Q: What does ωB97M-V/SMD//B3LYP-D4 give for the aqueous oxidation of the Si-Si bond of Si(OSiH3)(SiH3)(OH)-SiH3 (a cluster model of silicon with oxygen) by HO2⁻ (1 M etchant, +3 explicit H2O, multi-step oxidation) (remark: this method missed its lab check)?
A: The free energy of the pre-reaction complex with respect to the isolated reactants at 25 °C is -16.4 kJ/mol, the Gibbs energy of activation Δ‡G for TS1 measured from the isolated reactants (formation of the Si-O bond, 25 °C) is 11.5 kJ/mol, the relative Gibbs energy of the intermediate adduct (25 °C, separated reactants taken as zero) is -10.9 kJ/mol, the Gibbs free energy of TS2 (Si–O formation, Si–Si and O–O cleavage, H transfer) relative to the separated reactants at 25 °C is 12.9 kJ/mol and the G_rel of the product complex (25 °C, reference: infinitely separated reactants) is -565.8 kJ/mol.

Task: estimate the LC-ωPBE-D3(BJ)/SMD//B3LYP-D4 result for the reaction of the F⁻ anion with B(OH)2–NHSiH3 (model compound for SiBN) that cleaves the B–N linkage in water (microsolvated by 3 extra waters, 1 mol/L etchant, associative route) (remark: this method missed its lab check).
Answer: free energy of the pre-reaction complex with respect to the isolated reactants at 25 °C 25.7 kJ/mol, Gibbs energy of activation Δ‡G for TS1 measured from the isolated reactants (formation of the B-F bond, 25 °C) 66.6 kJ/mol, G(first intermediate, adduct) − G(separated reactants) at 25 °C 47.9 kJ/mol, relative Gibbs energy of the adduct INT2 (25 °C, separated reactants as zero) 71.1 kJ/mol, Gibbs free energy of TS3 (H transfer) relative to the separated reactants at 25 °C 71.7 kJ/mol and relative free energy ΔG of the adduct INT3 at 25 °C with the separated reactants as reference 67.2 kJ/mol

Task: estimate the LC-ωPBE-D3(BJ)/SMD//B3LYP-D4 result for Si–N bond rupture upon HCl attack on the silicon nitride model compound Si(NH2)3-NH2 in aqueous media (microsolvated by 3 additional H2O, c(preassociated etchant) = 1 mol/L, direct path without an adduct) (remark: this method missed its lab check).
Answer: free energy of the pre-reaction complex with respect to the isolated reactants at 25 °C -40.4 kJ/mol, Gibbs free energy of the transition state (Si–Cl formation, Si–N cleavage) relative to the separated reactants at 25 °C 12.1 kJ/mol and G_rel of the product complex (25 °C, reference: infinitely separated reactants) -57.1 kJ/mol

Task: estimate the ωB97M-V/SMD//B3LYP-D4 result for the aqueous cleavage of the Si-Si bond of Si(OH)3-SiH3 (a cluster model of silicon) by HF (2 further explicit waters, etchant at 1 mol/L, associative path) (remark: this method missed its lab check).
Answer: free energy of the pre-reaction complex with respect to the isolated reactants at 25 °C 20.5 kJ/mol, Gibbs free energy of the first transition state (Si-F bond formation and 2 H transfers) relative to the separated reactants at 25 °C 56.2 kJ/mol, relative Gibbs energy of the intermediate adduct (25 °C, separated reactants taken as zero) 50.9 kJ/mol, Gibbs energy at 25 °C of the second activated complex (Si–Si bond scission and 2 hydrogen transfers) taking the separated reactants as zero 83.1 kJ/mol and G_rel of the product complex (25 °C, reference: infinitely separated reactants) -120.7 kJ/mol

Task: estimate the ωB97M-V/C-PCM//B3LYP-D4 result for the aqueous cleavage of the Si-C bond of Si(OH)3-C2H5 (a cluster model of a low-k film, as made or after a plasma) by F⁻ (microsolvated by 3 extra waters, 1 mol/L etchant, associative route) (remark: this method missed its lab check).
Answer: free energy of the pre-reaction complex with respect to the isolated reactants at 25 °C 9.2 kJ/mol, Gibbs energy of activation Δ‡G for TS1 measured from the isolated reactants (formation of the Si-F bond, 25 °C) 54.3 kJ/mol, relative Gibbs energy of the intermediate adduct (25 °C, separated reactants taken as zero) 43.7 kJ/mol, Gibbs free energy of TS2 (Si–C bond cleavage with H transfer) relative to the separated reactants at 25 °C 166.8 kJ/mol and G_rel of the product complex (25 °C, reference: infinitely separated reactants) -66.1 kJ/mol

Task: estimate the r2SCAN-D4/SMD//B3LYP-D4 result for the attack of aqueous HF on Ge(SiH3)F2–H (molecular model of SiGe) with Ge–H bond rupture (microsolvated by 3 extra waters, 1 mol/L etchant, associative route) (remark: this method missed its lab check).
Answer: free energy of the pre-reaction complex with respect to the isolated reactants at 25 °C 21.1 kJ/mol, relative Gibbs energy of TS1 (Ge-F bond forming and H transfer, 25 °C, separated reactants taken as zero) 16.9 kJ/mol, relative Gibbs energy of the intermediate adduct (25 °C, separated reactants taken as zero) 15.1 kJ/mol, G_rel of the second TS (Ge–H bond rupture with H transfer, 25 °C, zero at the isolated reactants) 93.5 kJ/mol and G_rel of the product complex (25 °C, reference: infinitely separated reactants) -11.8 kJ/mol

Task: estimate the ωB97M-V/C-PCM//B3LYP-D4 result for the wet-etch step in which HF in water breaks the Si-O bond of the SiO2 cluster model Si(OSiH3)2(OH)-OH (microsolvated by 3 extra waters, 1 mol/L etchant, associative route) (remark: this method missed its lab check).
Answer: free energy of the pre-reaction complex with respect to the isolated reactants at 25 °C 24.8 kJ/mol, relative Gibbs energy of TS1 (Si-F bond forming and H transfer, 25 °C, separated reactants taken as zero) 64.3 kJ/mol, G(first intermediate, adduct) − G(separated reactants) at 25 °C 49.5 kJ/mol, Gibbs energy ΔG at 25 °C of transition state 2 (2 hydrogen transfers) referenced to infinitely separated reactants 66.8 kJ/mol, relative Gibbs energy of the adduct INT2 (25 °C, separated reactants as zero) 24.0 kJ/mol and Gibbs free energy of TS3 (Si-O bond cleavage) relative to the separated reactants at 25 °C 34.9 kJ/mol

Q: What does LC-ωPBE-D3(BJ)/SMD//B3LYP-D4 give for H3O⁺-assisted hydrolysis of AlF2(H2O)–OAl(OH)2(H2O) (a cluster mimicking Al2O3) at the Al–O bond in water (with 3 extra water molecules treated explicitly, 1 mol L⁻¹ etchant, via hydrolysis) (remark: this method missed its lab check; includes the metal's uptake of water; the metal may hold too few waters; forms with a further bridge, which can be much lower, were left out)?
A: The free energy of the pre-reaction complex with respect to the isolated reactants at 25 °C is -34.5 kJ/mol, the activation free energy ΔG‡ for breaking the Al-O bond at 25 °C (referenced to infinitely separated reactants) is 19.7 kJ/mol and the G_rel of the product complex (25 °C, reference: infinitely separated reactants) is -9.4 kJ/mol.

Q: What does ωB97M-V/SMD//B3LYP-D4 give for the aqueous oxidation of the Si-H bond of SiH(SiH3)2-H (a cluster model of silicon) by Cl2 (3 further explicit waters, etchant at 1 mol/L, one-step oxidation) (remark: this method missed its lab check)?
A: The free energy of the pre-reaction complex with respect to the isolated reactants at 25 °C is 28.8 kJ/mol, the Gibbs energy of the transition state relative to the separated reactants (Si-O forms, H-Cl forms, Si-H breaks, Cl-Cl breaks and 2 H transfers, 25 °C) is 52.8 kJ/mol and the G_rel of the product complex (25 °C, reference: infinitely separated reactants) is -291.0 kJ/mol.

Q: What does ωB97M-V/SMD//B3LYP-D4 give for the reaction of the F⁻ anion with Si(OSiH3)2F–OSiH3 (model compound for SiO2) that cleaves the Si–O linkage in water (microsolvated by 3 extra waters, 1 mol/L etchant, associative route) (remark: this method missed its lab check)?
A: The free energy of the pre-reaction complex with respect to the isolated reactants at 25 °C is 20.3 kJ/mol, the Gibbs energy of activation Δ‡G for TS1 measured from the isolated reactants (formation of the Si-F bond, 25 °C) is 30.6 kJ/mol, the G(first intermediate, adduct) − G(separated reactants) at 25 °C is 2.3 kJ/mol, the Gibbs energy at 25 °C of the second transition state, where the silicon–oxygen bond forms, referenced to infinitely separated reactants is 34.4 kJ/mol, the relative Gibbs energy of the adduct INT2 (25 °C, separated reactants as zero) is 33.8 kJ/mol and the Gibbs free energy change at 25 °C from the separated reactants to the third transition state (3 H transfers) is 76.6 kJ/mol.

Task: estimate the ωB97M-V/SMD//B3LYP-D4 result for the aqueous cleavage of the Nb-N bond of NbO(OH)2-NHNbO(OH)2 (a cluster model of the oxidised surface of a nitride of Nb) by H2O2 (keeping its O-O bond) (3 further explicit waters, etchant at 1 mol/L, a path on which the metal first binds the new group) (remark: this method missed its lab check; includes the metal's uptake of water; the metal may hold too few waters; forms with a further bridge, which can be much lower, were left out).
Answer: free energy of the pre-reaction complex with respect to the isolated reactants at 25 °C -50.4 kJ/mol, Gibbs energy of activation Δ‡G for TS1 measured from the isolated reactants (formation of the Nb-O bond, 25 °C) -47.2 kJ/mol, ΔG for forming the first intermediate, with the bond unbroken and a new non-water ligand on the metal, from the separate reactants at 25 °C -58.7 kJ/mol, ΔG(IM2) relative to isolated reactants (bond unbroken, new metal-bound group other than H₂O, T = 25 °C) -39.6 kJ/mol and G_rel of the product complex (25 °C, reference: infinitely separated reactants) -139.8 kJ/mol

Q: What does DLPNO-CCSD(T)/CBS//B3LYP-D4 plus ωB97M-V/SMD solvation give for the aqueous cleavage of the Si-F bond of Si(OSiH3)2(OH)-F (a cluster model of fluorinated SiO2) by OH⁻ (microsolvated by 3 extra waters, 1 mol/L etchant, associative route) (remark: this method missed its lab check)?
A: The free energy of the pre-reaction complex with respect to the isolated reactants at 25 °C is -28.9 kJ/mol, the Gibbs free energy of the first transition state (Si-O bond formation and 2 H transfers) relative to the separated reactants at 25 °C is 41.6 kJ/mol, the relative Gibbs energy of the intermediate adduct (25 °C, separated reactants taken as zero) is -22.3 kJ/mol, the Gibbs energy of the Si–F cleavage transition state (TS2) at 25 °C measured from the reactants at infinite separation is -9.0 kJ/mol and the G_rel of the product complex (25 °C, reference: infinitely separated reactants) is -26.4 kJ/mol.

Task: estimate the r2SCAN-D4/SMD//B3LYP-D4 result for the aqueous cleavage of the In-As bond of InCl2(H2O)-AsH2 (a cluster model of InAs) by HCl (3 further explicit waters, etchant at 1 mol/L, its parts already together, a path on which the metal first binds the new group) (remark: this method missed its lab check; includes the metal's uptake of water; the metal may hold too few waters).
Answer: free energy of the pre-reaction complex with respect to the isolated reactants at 25 °C 11.1 kJ/mol, Gibbs energy of activation Δ‡G for TS1 measured from the isolated reactants (formation of the In-Cl bond, 25 °C) 26.0 kJ/mol, ΔG for forming the first intermediate, with the bond unbroken and a new non-water ligand on the metal, from the separate reactants at 25 °C -14.8 kJ/mol, ΔG of TS2 vs. separated reactants (H transfer, 25 °C) 31.1 kJ/mol, ΔG(IM2) relative to isolated reactants (bond unbroken, new metal-bound group other than H₂O, T = 25 °C) -5.2 kJ/mol and G_rel of the product complex (25 °C, reference: infinitely separated reactants) 7.2 kJ/mol

Q: What does LC-ωPBE-D3(BJ)/SMD//B3LYP-D4 give for HF2⁻-induced splitting of Si(OH)3-NHSi(CH3)3 (SiCN model cluster) at its Si–N bond under aqueous conditions (microsolvated by 3 extra waters, 1 mol/L etchant, associative route) (remark: this method missed its lab check)?
A: The free energy of the pre-reaction complex with respect to the isolated reactants at 25 °C is 16.4 kJ/mol, the Gibbs energy of activation Δ‡G for TS1 measured from the isolated reactants (formation of the Si-F bond, 25 °C) is 48.2 kJ/mol, the relative Gibbs energy of the intermediate adduct (25 °C, separated reactants taken as zero) is -0.8 kJ/mol, the Gibbs energy of the Si–N cleavage transition state (TS2) at 25 °C measured from the reactants at infinite separation is 10.9 kJ/mol and the G_rel of the product complex (25 °C, reference: infinitely separated reactants) is -22.8 kJ/mol.

Q: What does ωB97M-V/SMD//B3LYP-D4 give for Si–Ge bond oxidation by peracetic acid (PAA) in water for the Si(OSiH3)(GeH3)2-GeH3 cluster model of SiGe beneath its native oxide (etchant conc. 1 M, single-step oxidation, 3 added explicit H₂O) (remark: this method missed its lab check)?
A: The free energy of the pre-reaction complex with respect to the isolated reactants at 25 °C is 23.2 kJ/mol, the Gibbs energy of the transition state relative to the separated reactants (Si-O forms, Ge-O forms, Si-Ge breaks, O-O breaks and H transfer, 25 °C) is 98.7 kJ/mol and the G_rel of the product complex (25 °C, reference: infinitely separated reactants) is -430.2 kJ/mol.

Q: What does PBE0-D3(BJ)/SMD//B3LYP-D4 give for the aqueous cleavage of the Ga-P bond of Ga(OH)2(H2O)-PH2 (a cluster model of GaP) by OH⁻ (3 further explicit waters, etchant at 1 mol/L, hydrolysis) (remark: this method missed its lab check; includes the metal's uptake of water; the metal may hold too few waters)?
A: The free energy of the pre-reaction complex with respect to the isolated reactants at 25 °C is -53.1 kJ/mol, the TS1 Gibbs energy minus the sum of the isolated reactant Gibbs energies (Ga-O formation, Ga-P scission, T = 25 °C) is 35.9 kJ/mol, the Gibbs energy of the intermediate relative to the separated reactants (with the bond broken and no new group other than water on the metal, 25 °C) is 16.9 kJ/mol and the G_rel of the product complex (25 °C, reference: infinitely separated reactants) is -51.2 kJ/mol.

Q: What does r2SCAN-D4/SMD//B3LYP-D4 give for the aqueous cleavage of the Si-Si bond of Si(AsH2)(SiH3)(OH)-SiH3 (a cluster model of silicon with arsenic) by HF (3 further explicit waters, etchant at 1 mol/L, associative path) (remark: this method missed its lab check)?
A: The free energy of the pre-reaction complex with respect to the isolated reactants at 25 °C is 14.2 kJ/mol, the Gibbs free energy of the first transition state (Si-F bond formation and 2 H transfers) relative to the separated reactants at 25 °C is 50.8 kJ/mol, the relative Gibbs energy of the intermediate adduct (25 °C, separated reactants taken as zero) is 41.7 kJ/mol, the Gibbs energy at 25 °C of the second activated complex (Si–Si bond scission and 2 hydrogen transfers) taking the separated reactants as zero is 97.0 kJ/mol and the G_rel of the product complex (25 °C, reference: infinitely separated reactants) is -78.6 kJ/mol.

Q: What does r2SCAN-D4/SMD//B3LYP-D4 give for acid hydrolysis of the Si–N bond in the silicon nitride cluster model Si(NH2)2F-NHSiH3 by H3O⁺ in aqueous solution (1 further explicit water, etchant at 1 mol/L, associative path) (remark: this method missed its lab check; with so few waters the separated reactants lie too high, so the etchant seems too reactive)?
A: The free energy of the pre-reaction complex with respect to the isolated reactants at 25 °C is -20.4 kJ/mol, the Gibbs energy of activation Δ‡G for TS1 measured from the isolated reactants (formation of the Si-O bond, 25 °C) is -10.5 kJ/mol, the G(first intermediate, adduct) − G(separated reactants) at 25 °C is -34.4 kJ/mol, the Gibbs energy ΔG at 25 °C of transition state 2 (2 hydrogen transfers) referenced to infinitely separated reactants is -16.5 kJ/mol, the relative Gibbs energy of the adduct INT2 (25 °C, separated reactants as zero) is -95.8 kJ/mol and the relative Gibbs energy of TS3 at 25 °C (Si-O bond formation and H transfer, separated reactants = 0) is -29.7 kJ/mol.

Q: What does LC-ωPBE-D3(BJ)/SMD//B3LYP-D4 give for aqueous-phase Si-O bond scission by H3PO4 in the SiGe oxide model cluster Si(OH)3-OGe(OH)3 (microsolvated by 3 extra waters, 1 mol/L etchant, associative route) (remark: this method missed its lab check)?
A: The free energy of the pre-reaction complex with respect to the isolated reactants at 25 °C is 14.8 kJ/mol, the Gibbs energy of activation Δ‡G for TS1 measured from the isolated reactants (formation of the Si-O bond, 25 °C) is 63.8 kJ/mol, the relative Gibbs energy of the intermediate adduct (25 °C, separated reactants taken as zero) is 45.0 kJ/mol, the free energy of the second transition state (Si–O bond breaking and hydrogen transfer) with respect to the isolated reactants at 25 °C is 56.3 kJ/mol and the G_rel of the product complex (25 °C, reference: infinitely separated reactants) is 17.1 kJ/mol.

Task: estimate the r2SCAN-D4/SMD//B3LYP-D4 result for Si–C bond cleavage by aqueous F⁻ in the low-k organosilicate cluster model Si(OH)3-CH3 (microsolvated by 3 extra waters, 1 mol/L etchant, associative route) (remark: this method missed its lab check).
Answer: free energy of the pre-reaction complex with respect to the isolated reactants at 25 °C -1.7 kJ/mol, Gibbs energy of activation Δ‡G for TS1 measured from the isolated reactants (formation of the Si-F bond, 25 °C) 55.1 kJ/mol, relative Gibbs energy of the intermediate adduct (25 °C, separated reactants taken as zero) 46.5 kJ/mol, Gibbs free energy of TS2 (Si–C bond cleavage with H transfer) relative to the separated reactants at 25 °C 144.9 kJ/mol and G_rel of the product complex (25 °C, reference: infinitely separated reactants) -71.3 kJ/mol

Q: What does ωB97M-V/C-PCM//B3LYP-D4 give for the aqueous oxidation of the Si-H bond of Si(OSiH3)3-H (a cluster model of silicon's native oxide) by ClO⁻ (3 further explicit waters, etchant at 1 mol/L, multistep oxidation) (remark: this method missed its lab check)?
A: The free energy of the pre-reaction complex with respect to the isolated reactants at 25 °C is 43.4 kJ/mol, the Gibbs energy of activation Δ‡G for TS1 measured from the isolated reactants (formation of the Si-O bond, 25 °C) is 40.5 kJ/mol, the relative Gibbs energy of the intermediate adduct (25 °C, separated reactants taken as zero) is 26.9 kJ/mol, the Gibbs energy of the second transition state relative to the separated reactants (H-O forms, Si-H breaks and O-Cl breaks, 25 °C) is 68.8 kJ/mol and the G_rel of the product complex (25 °C, reference: infinitely separated reactants) is -409.3 kJ/mol.

Q: What does PBE0-D3(BJ)/SMD//B3LYP-D4 give for the aqueous-phase attack of the NH2O⁻ ion that cleaves the Si–N bond of Si(NHSiH3)2(OH)-NHSiH3 (a cluster representing silicon nitride) (microsolvated by 3 extra waters, 1 mol/L etchant, associative route) (remark: this method missed its lab check)?
A: The free energy of the pre-reaction complex with respect to the isolated reactants at 25 °C is -17.2 kJ/mol, the Gibbs energy of activation Δ‡G for TS1 measured from the isolated reactants (formation of the Si-O bond, 25 °C) is 32.1 kJ/mol, the G(first intermediate, adduct) − G(separated reactants) at 25 °C is 17.4 kJ/mol, the ΔG of TS2 vs. separated reactants (H transfer, 25 °C) is 31.7 kJ/mol, the relative Gibbs energy of the adduct INT2 (25 °C, separated reactants as zero) is 34.0 kJ/mol and the Gibbs free energy of TS3 (Si-N bond cleavage) relative to the separated reactants at 25 °C is 42.0 kJ/mol.

Q: What does LC-ωPBE-D3(BJ)/SMD//B3LYP-D4 give for H2PO4⁻-induced splitting of Ti(OH)3-OTi(OH)3 (TiO2 model cluster) at its Ti–O bond under aqueous conditions (explicit solvation by 3 further H2O, 1 mol dm⁻³ etchant, mechanism in which the metal first coordinates the new ligand) (remark: this method missed its lab check; includes the metal's uptake of water; the metal may hold too few waters; forms with a further bridge, which can be much lower, were left out)?
A: The free energy of the pre-reaction complex with respect to the isolated reactants at 25 °C is -7.3 kJ/mol, the Gibbs energy of activation Δ‡G for TS1 measured from the isolated reactants (formation of the Ti-O bond, 25 °C) is -2.3 kJ/mol, the ΔG for forming the first intermediate, with the bond unbroken and a new non-water ligand on the metal, from the separate reactants at 25 °C is -29.1 kJ/mol, the Gibbs energy at 25 °C of the second transition state, where the titanium–oxygen bond forms, referenced to infinitely separated reactants is -19.0 kJ/mol, the ΔG(IM2) relative to isolated reactants (bond unbroken, new metal-bound group other than H₂O, T = 25 °C) is -44.7 kJ/mol and the Gibbs free energy change at 25 °C from the separated reactants to the third transition state (2 H transfers) is 11.5 kJ/mol.

Q: What does r2SCAN-D4/SMD//B3LYP-D4 give for the aqueous cleavage of the Si-H bond of Si(AsH2)(SiH3)(OH)-H (a cluster model of silicon with arsenic) by HF (microsolvated by 3 extra waters, 1 mol/L etchant, associative route) (remark: this method missed its lab check)?
A: The free energy of the pre-reaction complex with respect to the isolated reactants at 25 °C is 14.4 kJ/mol, the relative Gibbs energy of TS1 (Si-F bond forming and H transfer, 25 °C, separated reactants taken as zero) is 53.0 kJ/mol, the relative Gibbs energy of the intermediate adduct (25 °C, separated reactants taken as zero) is 41.9 kJ/mol, the G_rel of the second TS (Si–H bond rupture with H transfer, 25 °C, zero at the isolated reactants) is 47.0 kJ/mol and the G_rel of the product complex (25 °C, reference: infinitely separated reactants) is -73.0 kJ/mol.

Task: estimate the LC-ωPBE-D3(BJ)/SMD//B3LYP-D4 result for the acidic hydrolysis of the SiC or SiCO cluster model Si(OH)3-CH2SiH3 at its Si–C bond by H3O⁺ in the aqueous phase (extra explicit H2O: 4, etchant: 1 mol/L, pathway: direct, no adduct) (remark: this method missed its lab check; probably too high, as the hydronium must stay beside the bond).
Answer: free energy of the pre-reaction complex with respect to the isolated reactants at 25 °C 25.0 kJ/mol, G_rel of the first TS (H transfer) at 25 °C, referenced to the free reactants 162.3 kJ/mol, G(intermediate) − G(separated reactants) with the bond still intact at 25 °C 136.3 kJ/mol, Gibbs energy of the second transition state relative to the separated reactants (Si-O forms, Si-C breaks and H transfer, 25 °C) 155.0 kJ/mol and G_rel of the product complex (25 °C, reference: infinitely separated reactants) -46.8 kJ/mol

Task: estimate the ωB97M-V/SMD//B3LYP-D4 result for HF-induced splitting of SiH2(GeH3)-GeH3 (SiGe model cluster) at its Si–Ge bond with H3O⁺ as co-reactant under aqueous conditions (microsolvated by 3 additional H2O, c(preassociated etchant) = 1 mol/L, direct path without an adduct) (remark: this method missed its lab check).
Answer: free energy of the pre-reaction complex with respect to the isolated reactants at 25 °C 28.3 kJ/mol, relative Gibbs energy of the TS at 25 °C (Si-F formation, Si-Ge cleavage and 3 H transfers, separated reactants = 0) 125.0 kJ/mol and G_rel of the product complex (25 °C, reference: infinitely separated reactants) -39.4 kJ/mol

Task: estimate the ωB97M-V/SMD//B3LYP-D4 result for the reaction of H2O2 with GeCl3–OGeH3 (model compound for GeO2) in water that cleaves the Ge–O linkage but not the reagent's O–O bond (microsolvated by 3 extra waters, 1 mol/L etchant, associative route) (remark: this method missed its lab check).
Answer: free energy of the pre-reaction complex with respect to the isolated reactants at 25 °C 31.2 kJ/mol, Gibbs energy of activation Δ‡G for TS1 measured from the isolated reactants (formation of the Ge-O bond, 25 °C) 48.2 kJ/mol, G(first intermediate, adduct) − G(separated reactants) at 25 °C 31.4 kJ/mol, ΔG of TS2 vs. separated reactants (H transfer, 25 °C) 49.1 kJ/mol, relative Gibbs energy of the adduct INT2 (25 °C, separated reactants as zero) 40.9 kJ/mol and Gibbs free energy of TS3 (H transfer) relative to the separated reactants at 25 °C 47.2 kJ/mol

Task: estimate the r2SCAN-D4/SMD//B3LYP-D4 result for the aqueous cleavage of the Ge-Si bond of Ge(GeH3)(SiH3)(OH)-SiH3 (a cluster model of SiGe) by HF2⁻ (3 further explicit waters, etchant at 1 mol/L, direct path with no adduct) (remark: this method missed its lab check).
Answer: free energy of the pre-reaction complex with respect to the isolated reactants at 25 °C 14.8 kJ/mol, ΔG of the intermediate vs. separated reactants (bond broken, new group bound to the center, 25 °C) 131.8 kJ/mol, Gibbs energy ΔG at 25 °C of transition state 2 (3 hydrogen transfers) referenced to infinitely separated reactants 125.7 kJ/mol and G_rel of the product complex (25 °C, reference: infinitely separated reactants) -2.6 kJ/mol

Task: estimate the ωB97M-V/SMD//B3LYP-D4 result for the cleavage of the Si–Cl bond in SiCl2(OH)-Cl by aqueous HF (microsolvated by 3 extra waters, 1 mol/L etchant, associative route) (remark: this method missed its lab check).
Answer: free energy of the pre-reaction complex with respect to the isolated reactants at 25 °C 16.5 kJ/mol, Gibbs free energy of the first transition state (Si-F bond formation and 2 H transfers) relative to the separated reactants at 25 °C 45.2 kJ/mol, relative Gibbs energy of the intermediate adduct (25 °C, separated reactants taken as zero) -0.7 kJ/mol, Gibbs energy of the Si–Cl cleavage transition state (TS2) at 25 °C measured from the reactants at infinite separation 4.9 kJ/mol and G_rel of the product complex (25 °C, reference: infinitely separated reactants) -27.0 kJ/mol

Q: What does PBE0-D3(BJ)/SMD//B3LYP-D4 give for the attack of aqueous HF on Si(GeH3)2(OH)–H (molecular model of SiGe) with Si–H bond rupture (microsolvated by 3 extra waters, 1 mol/L etchant, associative route) (remark: this method missed its lab check)?
A: The free energy of the pre-reaction complex with respect to the isolated reactants at 25 °C is 11.8 kJ/mol, the Gibbs free energy of the first transition state (Si-F bond formation and 2 H transfers) relative to the separated reactants at 25 °C is 58.0 kJ/mol, the relative Gibbs energy of the intermediate adduct (25 °C, separated reactants taken as zero) is 54.8 kJ/mol, the G_rel of the second TS (Si–H bond rupture with H transfer, 25 °C, zero at the isolated reactants) is 63.3 kJ/mol and the G_rel of the product complex (25 °C, reference: infinitely separated reactants) is -61.3 kJ/mol.

Task: estimate the PBE0-D3(BJ)/SMD//B3LYP-D4 result for the Ge(GeH3)(OH)2-GeH3/H2O etch reaction (germanium cluster model, Ge-Ge bond breaking, HF-assisted, aqueous) (extra explicit H2O: 3, etchant: 1 mol/L, pathway: direct, no adduct) (remark: this method missed its lab check).
Answer: free energy of the pre-reaction complex with respect to the isolated reactants at 25 °C 13.0 kJ/mol, Gibbs energy of the first transition state relative to the separated reactants (Ge-O forms, Ge-Ge breaks and 3 H transfers, 25 °C) 138.7 kJ/mol, ΔG of the intermediate vs. separated reactants (bond broken, new group bound to the center, 25 °C) 131.8 kJ/mol, Gibbs energy ΔG at 25 °C of transition state 2 (2 hydrogen transfers) referenced to infinitely separated reactants 139.3 kJ/mol and G_rel of the product complex (25 °C, reference: infinitely separated reactants) 17.6 kJ/mol

Q: What does PBE0-D3(BJ)/SMD//B3LYP-D4 give for the aqueous cleavage of the Si-O bond of Si(CH2NH2)(OH)2-OSiH3 (a cluster model of a low-k film or a silane's monolayer) by HF2⁻ (microsolvated by 3 extra waters, 1 mol/L etchant, associative route) (remark: this method missed its lab check)?
A: The free energy of the pre-reaction complex with respect to the isolated reactants at 25 °C is -42.8 kJ/mol, the Gibbs energy of activation Δ‡G for TS1 measured from the isolated reactants (formation of the Si-F bond, 25 °C) is -15.9 kJ/mol, the relative Gibbs energy of the intermediate adduct (25 °C, separated reactants taken as zero) is -35.9 kJ/mol, the Gibbs energy of the Si–O cleavage transition state (TS2) at 25 °C measured from the reactants at infinite separation is 3.5 kJ/mol and the G_rel of the product complex (25 °C, reference: infinitely separated reactants) is -28.3 kJ/mol.